First-principles data

| compound | symmetry | case | measured | functional | remark | result |
|---|---|---|---|---|---|---|
| Ga₃AlP₂As₂ | P3m1 | - | - | PBEsol | - | heat of formation -0.39 eV per atom |
| Ta2VC3 | C2/c | +1.12% shear strain between [100] and [010] | - | PET-MAD-S 1.6 (machine-learned potential) | - | strain energy Es 0.474 meV per atom; shear stress 1.413 GPa |
| hexagonal close-packed Ru | - | biaxial ε∥ = -1.2%, (112̄0) plane | - | PBEsol | - | lowest optical-branch frequency at the BZ center (negative for an imaginary mode) 212.0 cm⁻¹ |
| TaNb₂CN₂ | P6̄m2 | biaxial ε∥ = +1.5%, (0001) plane | - | PBEsol | - | cell parameter a 3.006 angstrom; unit cell dimension c 8.519 angstrom; crystal density 10.13 g/cc; average nearest-neighbor distance ⟨dNN⟩ 2.225 angstrom; shortest N–X distance (X in the first shell) 2.217 angstrom; longest N–X distance (X = first-shell neighbor) 2.277 angstrom |
| AuCuFe₂As₂ | P4̄m2 | - | - | MACE-MPA-0 (machine-learned potential) | - | heat of formation 0.19 eV per atom |
| KSrIn₃P₄ | P4̄3m | - | - | PBE | - | heat of formation -0.13 eV per atom |
| PdTe₂ | Pa3̄ | - | PdTe2 (Cd(OH)2 (C6) type, P-3m1): density 8.3 g/cm³ (single crystal, X-ray density) | rVV10 | - | crystal density 7.741 g/cc; average nearest-neighbor distance ⟨dNN⟩ 2.801 angstrom; cell parameter a 6.770 angstrom; ⟨dNN⟩ (Te site, 4-fold coordination) 2.851 angstrom |
| Te₂As₂S | C2/m | (100) biaxial strain, ε∥ = +2.4%, ε⊥ = 0 | - | PBE+D3(BJ) | - | strain energy Es 8.781 meV per atom; direction-averaged in-plane stress σip (positive for tension) 2.414 GPa |
| Al2Co | P-3m1 | - | - | PBE | doubtful: it includes the strain energy of another functional's geometry | heat of formation -0.24 eV per atom |
| CsCl-type RhAl | - | - | - | LDA | - | average volume per atom 12.9 Å³ per atom |
| Se | P3₁21 | - | a = 4.364, c = 4.959 Å (metallic, hexagonal A8, 298 K), density 4.82 g/cm³ (grey, 293 K) | PBE+D3(BJ) | - | cell parameter a 4.060 angstrom; unit cell dimension c 5.136 angstrom; crystal density 5.367 g/cc; average nearest-neighbor distance ⟨dNN⟩ 2.445 angstrom; shortest Se nearest-neighbor distance 2.445 angstrom |
| ordered Zr₀.₅Hf₀.₅S₂ | P4/mmm | - | - | PBE | - | average volume per atom 20.2 Å³ per atom |
| Y₄Pd₄AlBi | P4/m | - | - | AM05 | - | DOS within ~0.2 eV of EF 0.572 states/eV per atom |
| Cr2O3 | R-3c | +1.5% uniaxial strain along [11-20] | - | PBEsol | - | net magnetization 0.00 μB/atom |
| ordered In₀.₅Ga₀.₅S | P6̄m2 | uniaxial strain ε = -1.5% along [0001] | - | PBE+D3(BJ) | doubtful | static dielectric constant 9.7 |
| Hf3Nb2CN4 | R-3m | +3.6% shear strain between [1-100] and [0001] | - | PBEsol | - | computed E_gap 0.00 eV |
| In₆GaSb₇ | R3m | (0001) biaxial strain, ε∥ = +1.6%, ε⊥ = 0 | - | PBE | doubtful | DOS within ~0.4 eV of EF 0.068 states/eV per atom |
| InSb3Te6 | - | sheet | - | HSE06@PBE | - | computed E_gap 0.55 eV |
| WRuO4 | Cmmm | -2.25% biaxial strain in the (100) plane | - | PBE | - | DOS within ~0.2 eV of EF 0.461 states/eV per atom; strain energy Es 22.75 meV per atom; direction-averaged in-plane stress σip (positive for tension) -15.01 GPa |
| Nb₃Co₃Ge₂Si | P6̄2m | - | - | PBEsol | - | DOS within ~0.2 eV of EF 0.771 states/eV per atom; spin polarization near the Fermi level 0.25 %; maximum site-projected spin moment 0.413 μ_B |
| KLaHf2O6 | C2/m | - | - | PBE | - | ⟨dNN⟩ (La site, 6-fold coordination) 2.440 angstrom |
| ScAlO3 | Cm | -1.2% uniaxial strain along [001] | - | PBE | - | hole effective mass (harmonic mean over directions) 3.047 m_e |
| Ga4Al2P3As3 | P3m1 | +0.5% uniaxial strain along [11-20] | - | HSE06@PBE | - | computed E_gap 1.56 eV |
| In₂GaNAs₂ | P3m1 | - | - | MACE-MPA-0 (machine-learned potential) | - | lowest optical-branch frequency at the BZ center (negative for an imaginary mode) 41.89 cm⁻¹ |
| GeHf₂O₆ | C2 | - | - | PBE | - | electron effective mass 0.62 m_e |
| Mn2SbPSe6 | - | sheet | - | HSE06 | - | maximum site-projected spin moment 4.244 μ_B |
| Fe₃Co₃Pt₂ | Pmmm | - | - | rSCAN | - | DOS within ~0.2 eV of EF 0.701 states/eV per atom; spin polarization near the Fermi level -61.47 %; maximum site-projected spin moment 3.059 μ_B |
| Fe₂AsCl | - | two-dimensional crystal, uniaxially strained by +1.6% along a shortest lattice vector, transverse dimensions unchanged | - | PBE | - | net magnetization 1.17 μB/atom |
| LiCa₂Mg | Fm3̄m | biaxial ε∥ = -1%, (001) plane | - | PBE | - | DOS within ~0.2 eV of EF 1.092 states/eV per atom; Fermi velocity averaged over the Fermi surface 4.332 10⁵ m/s; strain energy Es 0.419 meV per atom; direction-averaged in-plane stress σip (positive for tension) -0.173 GPa |
| β-NaFeO2-type ZnGeN₂ | - | biaxial ε∥ = +1%, (001) plane | - | MACE-MPA-0 (machine-learned potential) | - | strain energy Es 2.830 meV per atom; direction-averaged in-plane stress σip (positive for tension) 3.760 GPa |
| ordered Sn₀.₂₅Si₀.₇₅ | Fmm2 | biaxial ε∥ = +0.75%, (010) plane | - | GFN1-xTB (tight binding) | - | average volume per atom 25.6 Å³ per atom |
| SbBN2 | C2/m | - | - | LDA | - | DOS within ~0.2 eV of EF 0.146 states/eV per atom |